DFT results

| Compound | Symmetry | System | Method | Remark | Formation energy [eV] |
|---|---|---|---|---|---|
| InGa3Al2Sb6 | C2 | neutral Al-on-Ga antisite (site 2 of 3), 36-atom cell, from the pure elements | r²SCAN+D3(BJ) | - | -0.1 |
| Ba3Sc2BiO9 | P-3m1 | neutral Ba vacancy (site 2 of 2), 30-atom cell, from the pure elements | HSE06 | doubtful: it includes the strain energy of another functional's geometry | 11.1 |